{"formula": "aqueous conversion of [Ru(C2H7NO)(OH)(H2O)4]⁺ (octahedral, singlet, ligand bound by 1 amine N, protonated at alcohol O) to [Ru(C2H7NO)(OH)(H2O)3]⁺ (octahedral, singlet, ligand bound by 1 alcohol OH and 1 amine N, protonated at coordinated alcohol O)", "case": "balanced by liquid water; ligand, in any protonation state: ethanolamine", "xc": "ωB97M-V/SMD//B3LYP-D4 with no outer waters", "remark": "not checked against measurements", "standard Gibbs energy difference (products − reactants) at 25 °C [kJ/mol]": -6.1}
{"formula": "the aqueous conversion of [WO3(C2H4NO2)2]²⁻ (distorted octahedral, singlet, ligand bound by 2 amine N and 1 carboxyl O) to [WO2(C2H4NO2)2(OH)2]²⁻ (octahedral, singlet, ligand bound by 2 amine N)", "case": "balanced by liquid water; ligand, in any protonation state: glycinate", "xc": "LC-ωPBE-D3(BJ)/SMD//B3LYP-D4 with no outer waters", "remark": "not checked against measurements", "standard Gibbs energy difference (products − reactants) at 25 °C [kJ/mol]": 32.8}
{"formula": "aqueous conversion of [Sn(C6H5O7)(OH)2(H2O)]⁻ (octahedral, singlet, ligand bound by 1 alcohol O and 2 carboxyl O, protonated at carboxyl O) to [Sn(C6H6O7)(OH)3(H2O)]⁻ (octahedral, singlet, ligand bound by 1 alcohol O and 1 carboxyl O, protonated at carboxyl O ×2)", "case": "balanced by liquid water; ligand, in any protonation state: citrate", "xc": "LC-ωPBE-D3(BJ)/SMD//B3LYP-D4 with no outer waters", "remark": "not checked against measurements", "standard Gibbs energy difference (products − reactants) at 25 °C [kJ/mol]": 34.0}
{"formula": "aqueous conversion of [Ce(C2H5O7P2)(H2O)6] (dodecahedral, doublet, ligand bound by 2 phosphoryl O, protonated at alcohol O and phosphoryl O) to [Ce(C2H5O7P2)(H2O)7] (capped square antiprismatic, doublet, ligand bound by 2 phosphoryl O, protonated at alcohol O and phosphoryl O)", "case": "balanced by liquid water; ligand, in any protonation state: 1-hydroxyethane-1,1-diphosphonate", "xc": "r2SCAN-D4/SMD//B3LYP-D4 with no outer waters", "remark": "not checked against measurements; Ce's f orbital was held fixed, which can move it by several kJ/mol", "standard Gibbs energy difference (products − reactants) at 25 °C [kJ/mol]": 14.9}
{"formula": "aqueous conversion of [Bi(C6H4O7)(H2O)3]⁻ (distorted pentagonal pyramidal, singlet, ligand bound by 1 alcohol O and 2 carboxyl O) to [Bi(C6H4O7)(H2O)4]⁻ (pentagonal bipyramidal, singlet, ligand bound by 1 alcohol O and 2 carboxyl O)", "case": "balanced by liquid water; ligand, in any protonation state: citrate", "xc": "ωB97M-V/SMD//B3LYP-D4 with no outer waters", "remark": "not checked against measurements", "standard Gibbs energy difference (products − reactants) at 25 °C [kJ/mol]": 10.0}
{"formula": "aqueous conversion of [ScF3(OH)(H2O)2]⁻ (distorted octahedral, singlet) to [ScF3(OH)]⁻ (tetrahedral, singlet)", "case": "balanced by liquid water", "xc": "ωB97M-V/SMD//B3LYP-D4 with no outer waters", "remark": "not checked against measurements", "standard Gibbs energy difference (products − reactants) at 25 °C [kJ/mol]": 11.0}
{"formula": "aqueous conversion of [Ga(C6H6NO6)(H2O)2] (octahedral, singlet, ligand bound by 1 amine N and 3 carboxyl O) to [Ga(C6H6NO6)(H2O)] (trigonal bipyramidal, singlet, ligand bound by 1 amine N and 3 carboxyl O)", "case": "balanced by liquid water; ligand, in any protonation state: nitrilotriacetate", "xc": "r2SCAN-D4/SMD//B3LYP-D4 with no outer waters", "remark": "not checked against measurements", "standard Gibbs energy difference (products − reactants) at 25 °C [kJ/mol]": 15.0}
{"formula": "the aqueous conversion of [Sr(NO3)(OH)(H2O)6] (distorted dodecahedral, singlet, ligand bound by 1 O) to [Sr(NO3)(OH)(H2O)5] (capped trigonal prismatic, singlet, ligand bound by 1 O)", "case": "balanced by liquid water; ligand, in any protonation state: nitrate", "xc": "ωB97M-V/SMD//B3LYP-D4 with no outer waters", "remark": "not checked against measurements", "standard Gibbs energy difference (products − reactants) at 25 °C [kJ/mol]": -15.9}
{"formula": "aqueous conversion of [Zn(H2PO4)3(H2O)3]⁻ (octahedral, singlet, ligand bound by 2 phosphoryl O and 1 phosphoryl OH, protonated at coordinated phosphoryl O and phosphoryl O ×5) to [Zn(H2PO4)3(H2O)]⁻ (tetrahedral, singlet, ligand bound by 3 phosphoryl O, protonated at phosphoryl O ×6)", "case": "balanced by liquid water; ligand, in any protonation state: phosphate", "xc": "PBE0-D3(BJ)/SMD//B3LYP-D4 with no outer waters", "remark": "not checked against measurements", "standard Gibbs energy difference (products − reactants) at 25 °C [kJ/mol]": -18.6}
{"formula": "aqueous conversion of [Te(C2H3O2)(OH)3(H2O)] (distorted square pyramidal, singlet, ligand bound by 1 carboxyl O) to [TeO(C2H4O2)(OH)2] (seesaw, singlet, ligand bound by 1 carboxyl O, protonated at carboxyl O)", "case": "balanced by liquid water; ligand, in any protonation state: acetate", "xc": "LC-ωPBE-D3(BJ)/SMD//B3LYP-D4 with no outer waters", "remark": "not checked against measurements", "standard Gibbs energy difference (products − reactants) at 25 °C [kJ/mol]": -5.6}
{"formula": "the aqueous conversion of [Fe(CH2N5)(OH)(H2O)4] (octahedral, quintet, ligand bound by 1 ring N) to [Fe(CH2N5)(OH)(H2O)3] (trigonal bipyramidal, quintet, ligand bound by 1 ring N)", "case": "balanced by liquid water; ligand, in any protonation state: 5-aminotetrazolate", "xc": "ωB97M-V/SMD//B3LYP-D4 with no outer waters", "remark": "not checked against measurements", "standard Gibbs energy difference (products − reactants) at 25 °C [kJ/mol]": -4.5}
{"formula": "aqueous conversion of [Zr(C6H12NO3)(OH)(H2O)] (distorted octahedral, singlet, ligand bound by 3 alcohol O and 1 amine N) to [Zr(C6H12NO3)(OH)] (trigonal bipyramidal, singlet, ligand bound by 3 alcohol O and 1 amine N)", "case": "balanced by liquid water; ligand, in any protonation state: triethanolamine", "xc": "PBE0-D3(BJ)/SMD//B3LYP-D4 with no outer waters", "remark": "not checked against measurements", "standard Gibbs energy difference (products − reactants) at 25 °C [kJ/mol]": -8.4}